| Compound | Space group | Case | Theory | Remark | Result |
|---|---|---|---|---|---|
| TeI3⁻ + I dissociation channel of electron attachment to an isolated TeI4 molecule | - | - | PBE0-D3(BJ)//ωB97X-D3(BJ) | not checked against measurements | thermochemical threshold energy at 0 K -2.50 eV |
| conversion of surface-bound SiH3N(C(CH3)(NCH(CH3)2))(CH(CH3)2) to surface-bound SiH2N(C(CH3)(NCH(CH3)2))(CH(CH3)2) plus one hydrogen adatom on the cobalt/silicon-terminated (100) face of CoSi | - | - | rev-vdW-DF2 | it probably has a faster way to split | Si-H distance in the transition state (breaking bond) 2.06 Å; magnitude of the transition state's imaginary frequency (rigid slab) 351 cm-1; net Bader charge on the adsorbate in the transition state -0.25 e; zero-point correction to the forward barrier -0.06 eV |
| wurtzite Al0.67Sc0.33N with Be on 8.33% of the cation sites and O on 8.33% of the anion sites | - | stress-free, one quasi-random Al28Sc16Be4N44O4 cell, single domain | LDA | not checked against measurements | elastic constant C11 237 GPa; elastic constant C12 106 GPa; elastic constant C13 78 GPa; elastic constant C33 120 GPa; elastic constant C44 81 GPa |
| 3C-SiC (F-43m) with B on 6.25% of the Si sites (3.0×10²¹ cm⁻³) | - | periodic array of neutral dopants, at the undoped r2SCAN lattice, no spin-orbit coupling | HSE06 on r²SCAN geometries | not checked against measurements | band velocity relative to the undoped band's (corrected for the array's band folding, at the Fermi surface) 1.04; spectral weight kept by the unfolded band (at the Fermi surface) 90 %; share of the band on B (at the Fermi surface) 3.4 %; share of the band on the replaced atom before doping (at the Fermi surface) 1.8 % |
| the gas-phase protolysis ZnCl2 + HCOOH → Zn(HCOO)Cl + HCl | - | - | transition-state theory with Eckart tunneling on r²SCAN-D4//ωB97X-D3(BJ) | the same calculation in ωB97M-V missed its lab check on rates | log10 of the rate constant in cm³ molecule⁻¹ s⁻¹ (100 °C, high-pressure limit) -13.7; log10 of the rate constant in cm³ molecule⁻¹ s⁻¹ (200 °C, high-pressure limit) -13.5; log10 of the rate constant in cm³ molecule⁻¹ s⁻¹ (300 °C, high-pressure limit) -13.3; log10 of the rate constant in cm³ molecule⁻¹ s⁻¹ (400 °C, high-pressure limit) -13.2 |
| amorphous In-Ga-Zn-O (In:Ga:Zn = 1:3:2) | - | Ga atom (bonded to 4 O; 3.66 Å from the defect) at an O vacancy holding one H (charge -1; as H on metal; the missing O was bonded to 1 In, 1 Ga and 2 Zn; nearest metals Zn at 1.4 Å, Ga at 1.6 Å, Zn at 2.3 Å, In at 2.4 Å and Ga at 3.4 Å) | HSE06 on r²SCAN geometries | such values missed their lab check; a learned potential made the glass; it may ionize in a larger cell; metals trap two of the electrons, and in HSE06 such forms are almost never as stable as charge +1 | quadrupole coupling C_Q of ⁷¹Ga 21.0 MHz |
| SiO2 on polar GaN surfaces | - | mean line of the regular N atoms inside the GaN in a stack | HSE06 ΔSCF | one small model of the interface | core-level N 1s binding energy (from the valence band maximum of GaN, calibrated to one measured line) 395.29 eV |
| Mo(110), with half a layer of O in threefold hollows (2×1) | - | Cl atom (bonded to Hf; one of 2 alike) of intact adsorbed HfCl4, coverage 0.89 per nm² | r²SCAN ΔSCF on r²SCAN+rVV10 geometries | not checked against measurements; at best metastable, as a reacted form is lower | core-level Cl 2p3/2 binding-energy shift (relative to Cl bonded to Hf in gaseous HfCl4, after adding the adsorbate-free surface's work function) -2.43 eV; initial-state part of the Cl 2p3/2 shift (relative to Cl bonded to Hf in gaseous HfCl4, after adding the adsorbate-free surface's work function) -0.75 eV; final-state (screening) part of the Cl 2p3/2 shift (relative to Cl bonded to Hf in gaseous HfCl4, after adding the adsorbate-free surface's work function) -1.68 eV |
| Zr(OiPr)4 adsorbed on bare Cu(111) | - | coverage 0.67 per nm², intact | vdW-DF2 | the same calculation in r2SCAN+rVV10 missed its lab check; counts from the monomer, though the vapour can be largely dimers | adsorption energy (negative if bound) -1.05 eV |
| LiNbO3 | R3c, rhombohedral | LiNbO3-type structure, in shear on (0001) along [1-100], other stresses relaxed | r2SCAN | - | strain normal to the plane (at 15% shear strain) 1.8 %; strain normal to the plane (at 15.8% shear strain) 2.0 %; strain normal to the plane (at 16.6% shear strain) 2.3 %; strain normal to the plane (at 17.5% shear strain) 2.5 % |
| HfO2 | P42/nmc | Br on O's site | r2SCAN | this charge state isn't settled | distance from the Br atom to its nearest neighbour, O (charge +3) 1.87 Å; displacement of the Br atom from the lattice site (charge +3) 0.37 Å; distance from the Br atom to its nearest neighbour, Hf (charge +1) 2.52 Å; displacement of the Br atom from the lattice site (charge +1) 0.43 Å; distance from the Br atom to its nearest neighbour, Hf (charge 0) 2.53 Å; displacement of the Br atom from the lattice site (charge 0) 0.45 Å |
| amorphous InGaZnO4 (cooled at 270 K/ps) | - | O atom (bonded to 2 In, 1 Ga and 1 Zn; to 1 In, 1 Ga and 1 Zn without the defect; 2.89 Å from the defect) at an O vacancy holding one H (charge +1; as H on metal; the missing O was bonded to 2 In and 2 Ga; nearest metals Ga at 1.9 Å, In at 2.2 Å, Ga at 2.6 Å, In at 2.8 Å and In at 3.5 Å) | r2SCAN | not checked against measurements; a learned potential made the glass; without the cell's charged background, about 0.2 eV higher per unit of positive charge; with the core hole its sign may differ | initial-state O 1s binding-energy shift (relative to its element's mean in the defect-free film) 0.17 eV; initial-state O 1s binding-energy shift (relative to the same atom without the defect) 0.51 eV |
| the gas-phase reaction HfCp(NMe2)3 + NH3 → Hf(NH2)(NMe2)3 + CpH | - | - | transition-state theory on r²SCAN-D4//PBE0-D3(BJ) | not checked against measurements; the barrier from the reactants' complex may be much higher | log10 of the rate per molecule in s⁻¹ under 100 Pa of the co-reactant (200 °C) -9.1; log10 of the rate per molecule in s⁻¹ under 100 Pa of the co-reactant (300 °C) -7.1; log10 of the rate per molecule in s⁻¹ under 100 Pa of the co-reactant (400 °C) -5.7 |
| an isolated pair of neutral Br and Ru atoms | - | lowest electronic state found, relative to the separate atoms | scalar-relativistic LDA | not checked against measurements | interaction energy (2.2 Å apart) -4.168 eV |
| gaseous SnCl3(O2CH) | - | name: trichloro(formato)tin | ωB97M-V//ωB97X-D3(BJ) | - | Cl 3p share of the orbital emptied by vertical ionization 99 %; root-mean-square radius of the orbital emptied by vertical ionization 2.0 Å |
| CH4 on an isolated h-BN monolayer (no support) | - | coverage 0.74 per nm², intact | rev-vdW-DF2//r²SCAN+rVV10 | not checked against measurements | adsorption energy (negative if bound) -0.12 eV |
| bare Ru(0001) | - | reaction CoCp2 → C10H9Co* + H* (by C-H scission; CoCp2 = bis(cyclopentadienyl)cobalt), 1.01 nm² cell | optB88-vdW//r²SCAN+rVV10 | r2SCAN+rVV10 missed its lab check on barriers | activation barrier (from the adsorbed state) 0.27 eV; transition-state energy (relative to the separated reactants) -1.29 eV |
| amorphous In-Ga-Zn-O (In:Ga:Zn = 2:3:1) | - | O atom (bonded to 1 In, 1 Ga and 1 Zn; 2.08 Å from the defect) at an O vacancy holding two H (charge +2; as one H on metal and a hydroxyl; the missing O was bonded to 2 In, 1 Ga and 1 Zn; nearest metals Ga at 1.8 Å, In at 2.2 Å, Zn at 2.5 Å, In at 2.5 Å and In at 3.6 Å) | LAK on r²SCAN geometries | such values missed their lab check; a learned potential made the glass | quadrupole coupling C_Q of ¹⁷O 4.11 MHz |
| aqueous-phase [Cr(H3SiO4)(H2O)5]2+ | - | octahedral, quartet, ligand bound by 1 O, protonated at O ×3; ligand, in any protonation state: silicate | ωB97M-V/SMD//B3LYP-D4 with 12 explicit outer waters | - | total intrinsic atomic orbital charge on the outer waters 0.76 e |
| ZrBr4 | P2/c, monoclinic | - | RPBE//rev-vdW-DF2 | not checked against measurements; has imaginary modes | harmonic free energy of formation at 200 °C (from solid Zr and Br2 gas at 1 bar) -1.091 eV/atom; harmonic free energy of formation at 300 °C (from solid Zr and Br2 gas at 1 bar) -1.031 eV/atom; harmonic free energy of formation at 400 °C (from solid Zr and Br2 gas at 1 bar) -0.972 eV/atom |
| the gas-phase reaction La(OtBu)3 → La(OH)(OtBu)2 + Me2C=CH2 | - | - | transition-state theory on ωB97M(2)//PBE0-D3(BJ) | not checked against measurements | log10 of the high-pressure rate constant in s⁻¹ (200 °C) -16.9; log10 of the high-pressure rate constant in s⁻¹ (300 °C) -11.6; log10 of the high-pressure rate constant in s⁻¹ (400 °C) -7.8 |
| Hf in place of one Pd atom in the top plane of the Pd(100) surface | - | - | rev-vdW-DF2 | this method missed its lab check on pure metals | substitution energy (Hf taken from solid Hf, Pd returned to solid Pd) -3.37 eV; segregation energy (from the like site 3.9 Å deep, negative if this site is favored) 0.80 eV |
| monoclinic ZrO2 | P21/c | Mo on Zr's site, net spin 0 μB at charge +2 and 1 μB at charge +1 | HSE06 | - | mass-weighted displacement ΔQ between the charge states (+2/+1) 1.64 amu^½ Å; largest displacement of an atom between the charge states (+2/+1) 0.16 Å |
| Pca21-phase Hf0.5Zr0.5O2 doped with 6.25% Al and 3.12% Ge (cation-site basis) and containing 1.56% compensating O vacancies (O-site basis) | - | stress-free, one quasi-random Zr15Hf14Al2GeO63 cell | PBEsol | not checked against measurements; uncertain, as one strain is very soft | Hill bulk modulus 191 GPa; Hill shear modulus 80 GPa |